Calculated properties

compound  case  theory  remark  Ru Bader charge (core-hole state, incl. hole charge) [e]  number of electrons gained by the adsorbate on core-hole formation from Bader analysis, which overestimates the charge transfer
Si(111), with one Cl on each top Si atom  Ru atom (in O2Ru; bonded to 2 O, and to Cl of the surface) of reacted RuO4 (split into ClO2Ru (with Cl from the slab, on Si) and 2 × O (on Si)), coverage 0.87 per nm²  r²SCAN on r²SCAN+rVV10 geometries  other products may be lower; less sure, as electrons probably drifted into a level that the hole pulls down  1.10  0.96